Computed values

| formula | method | energy per unit interface area [J m-2] |
|---|---|---|
| ZnO (10-10)/VNi3 interface | DFT-r2SCAN | 1.56 |
| c-BN (110)/Ti5Si3 interface | DFT-r2SCAN | 2.88 |
| ZrB12 on SiGe(110) | DFT-r2SCAN | 1.49 |
| Ge (100)/NbAl3 interface | DFT-r2SCAN | 1.24 |
| AuSb2 on 6H-SiC(0001) | DFT-r2SCAN | 1.76 |
| TiCu2Al on In2AsP(001) | DFT-r2SCAN | 0.72 |
| Pt2Te3 on c-BN(110) | DFT-r2SCAN | 3.00 |
| β-Ga2O3 (100)/YPd3 interface | DFT-r2SCAN | -0.65 |